Within r2SCAN+rVV10, KYSe2 [R-3m, #166] is found to have a D_calc of 4.16 g/cm³ and a cohesive energy of the solid of 4.73 eV/atom. FePt2Al3 [P-3m1] was studied in r²SCAN, where its D_calc equals 10.66 g/cm³, its energy relative to the most stable decomposition products equals 110 meV atom⁻¹, its cohesive energy of the solid equals 5.26 eV/atom and its total density of states (TDOS) at E_F equals 0.36 per eV per atom. Within r²SCAN, Ba2ScPaO6 [Fm-3m] is found to have a D_calc of 6.85 g/cm³, an energy relative to the most stable decomposition products of -64 meV atom⁻¹ and a cohesive energy of the solid of 6.78 eV/atom. Within GGA-PBEsol, Li2MoO4 [P-1, #2] is found to have a D_calc of 3.07 g/cm³. Measurements on Li2MoO4 (R-3) find a density of 3.03 g/cm³ (single crystal). Within r²SCAN, LiTiAu2Sn2 [P-4m2, #115] (nonmagnetic calculation) is found to have a D_calc of 9.06 g/cm³, a cohesive energy of the solid of 3.70 eV/atom and a total density of states (TDOS) at E_F of 0.444 per eV per atom. Within r2SCAN+rVV10, MnN2O2Cl4 [C2/m, #12] is found to have a D_calc of 2.46 g/cm³, an energy relative to the most stable decomposition products of 176 meV atom⁻¹ and a cohesive energy of the solid of 3.28 eV/atom. Within GGA-PBE, MgMn6P4 [P-6m2] is found to have a D_calc of 5.87 g/cm³, an energy relative to the most stable decomposition products of -4 meV atom⁻¹, a cohesive energy of the solid of 4.09 eV/atom and a total density of states (TDOS) at E_F of 0.68 per eV per atom. Within r²SCAN, YIrH6 [R-3m] is found to have a D_calc of 7.13 g/cm³ and a cohesive energy of the solid of 3.68 eV/atom. Within r2SCAN+D4, SBr3 [Pm-3m] is found to have a D_calc of 3.49 g/cm³ and a total density of states (TDOS) at E_F of 0.548 per eV per atom. LiAlVO4 [Imma, #74] was studied in r2SCAN+U, where its D_calc equals 3.69 g/cm³ and its energy relative to the most stable decomposition products equals 56 meV atom⁻¹. LuNi5 [P6/mmm] was studied in r²SCAN, where its D_calc equals 10.04 g/cm³, its energy relative to the most stable decomposition products equals -15 meV atom⁻¹, its cohesive energy of the solid equals 4.90 eV/atom and its total density of states (TDOS) at E_F equals 0.72 per eV per atom. Within r²SCAN, InMo3Se3 [P6_3/m, #176] is found to have a D_calc of 6.66 g/cm³, an energy relative to the most stable decomposition products of -5 meV atom⁻¹ and a cohesive energy of the solid of 4.36 eV/atom.